{"formula": "Cd4BeSe2Te3", "sg": "#44", "xc": "DFT-HSE06", "remark": "without LO-TO splitting", "highest-frequency Γ mode without LO–TO splitting [cm^-1]": 441}
{"formula": "CdHg2SSe2", "sg": "#36", "xc": "PET-OMat-S (machine-learned potential)", "remark": "without LO-TO splitting", "highest-frequency Γ mode without LO–TO splitting [cm^-1]": 252}
{"formula": "ordered In0.25Al0.75P0.75As0.25", "sg": "#156", "xc": "rVV10", "remark": "without LO-TO splitting", "highest-frequency Γ mode without LO–TO splitting [cm^-1]": 436}
{"formula": "MgGeSe2", "sg": "#166", "xc": "DFT-r2SCAN", "remark": "without LO-TO splitting", "highest-frequency Γ mode without LO–TO splitting [cm^-1]": 251}
{"formula": "Cs2NbF4", "sg": "#139", "xc": "DFT-r2SCAN", "remark": "without LO-TO splitting", "highest-frequency Γ mode without LO–TO splitting [cm^-1]": 447}
{"formula": "PdCu4Sb", "sg": "#216", "case": "under 12 GPa pressure", "xc": "DFT-HSE06", "remark": "without LO-TO splitting", "highest-frequency Γ mode without LO–TO splitting [cm^-1]": 367}
{"formula": "ordered Sr2Ge0.5Sn0.5", "sg": "#166", "xc": "DFT (LDA)", "remark": "without LO-TO splitting", "highest-frequency Γ mode without LO–TO splitting [cm^-1]": 130}
{"formula": "VCrB2", "sg": "#38", "case": "under 10 GPa pressure", "xc": "PET-MAD-S 1.6 (machine-learned potential)", "remark": "without LO-TO splitting", "highest-frequency Γ mode without LO–TO splitting [cm^-1]": 833}